Calculated properties

Task: estimate the r²SCAN+rVV10 result for bilayer CuF(OH) (remark: this method failed a lab check: normal stiffness).
Answer: normal stiffness Kn 393.5 GPa/nm

Task: estimate the r²SCAN+rVV10 result for a stack of two V2NiSe4 monolayers.
Answer: normal stiffness Kn 61.5 GPa/nm and shear stiffness 18.2 GPa/nm